ScInTe2 (R-3m, No. 166); PBEsol; mean atomic volume: 29 Å³/atom
CaNiPN (P4/nmm, No. 129); r2SCAN+rVV10; mean atomic volume: 13 Å³/atom
Sb6S2Se2Te5 (C2/m, No. 12); rVV10; mean atomic volume: 31 Å³/atom
CuAgBiO4 (P-1); PBEsol; mean atomic volume: 12 Å³/atom
Ta2Pd (Fmmm, No. 69); r2SCAN; mean atomic volume: 17 Å³/atom
AgHg2InSe4 (I-42m, No. 121); PBEsol; mean atomic volume: 28 Å³/atom
Mo3MnRu2 (P4/mmm); PBEsol; mean atomic volume: 14 Å³/atom
BeMg2Te2Se (Cm, No. 8); r2SCAN; mean atomic volume: 28 Å³/atom
Si3GeO8 (P-4, No. 81); PET-OMAD-S (machine-learned potential); mean atomic volume: 15 Å³/atom
ZrTe2 (C2/m, No. 12); PBEsol; mean atomic volume: 26 Å³/atom
CsZnBr3 (C2/m, No. 12); HSE06; mean atomic volume: 39 Å³/atom
HfTiZrNi4Si4 (Imm2); HSE06; mean atomic volume: 14 Å³/atom
CdIn4As4Se (R3m, No. 160); r2SCAN+rVV10; mean atomic volume: 28 Å³/atom
Fe2Rh8PtAuGa4 (I4/mmm, No. 139); HSE12s (remark: doubtful: it relaxed to a cell whose proportions differ from the given one's by over 8%); mean atomic volume: 14 Å³/atom
Hf6In2N (P-3m1, No. 164); r2SCAN; mean atomic volume: 19 Å³/atom
W2OsTe4 (P-1); r2SCAN; mean atomic volume: 26 Å³/atom